{"compound": "trigonal Tc₃N", "space_group": "P3̄m1", "method": "r2SCAN meta-GGA", "formation energy [eV/atom]": -0.18}
{"compound": "tetragonal VMn₂O₆", "space_group": "P4₂/mnm", "method": "r²SCAN+U", "largest atomic moment [μB]": 2.72, "magnetisation [T]": 0.95, "lead of parallel spins over the best other order [meV per magnetic atom]": 16}